Calculated properties

Sc2W [P4/nmm] by r²SCAN → D_calc 6.92 g/cc, E_hull (compound itself excluded from the hull) 69 meV atom⁻¹, atomization energy per atom 5.27 eV atom⁻¹, DOS at EF 0.75 per eV per atom
Rb3SiTe3 [C2/m] by r²SCAN → D_calc 3.81 g/cc, E_hull (compound itself excluded from the hull) -11 meV atom⁻¹, atomization energy per atom 2.95 eV atom⁻¹
Si2CO6 [R-3] by r2SCAN+rVV10 → D_calc 2.08 g/cc, E_hull (compound itself excluded from the hull) 30 meV atom⁻¹, atomization energy per atom 6.29 eV atom⁻¹
Y2La2Te7 [C2/m], spin-paired calculation by r2SCAN+rVV10 → D_calc 6.56 g/cc, atomization energy per atom 4.77 eV atom⁻¹, DOS at EF 0.063 per eV per atom
La3BaO3 [R3m] by r²SCAN → D_calc 6.51 g/cc, E_hull (compound itself excluded from the hull) 156 meV atom⁻¹, atomization energy per atom 5.67 eV atom⁻¹, DOS at EF 0.48 per eV per atom
Cu4Pd [P4_2/m] by r²SCAN → D_calc 9.80 g/cc, E_hull (compound itself excluded from the hull) 14 meV atom⁻¹, atomization energy per atom 4.00 eV atom⁻¹, DOS at EF 0.30 per eV per atom
IrTeF7 [C2] by r2SCAN+rVV10 → D_calc 6.26 g/cc, E_hull (compound itself excluded from the hull) 68 meV atom⁻¹, atomization energy per atom 3.70 eV atom⁻¹
MgCu2SiTe3S [Cm] by r2SCAN+rVV10 → D_calc 4.97 g/cc, E_hull (compound itself excluded from the hull) 88 meV atom⁻¹, atomization energy per atom 3.59 eV atom⁻¹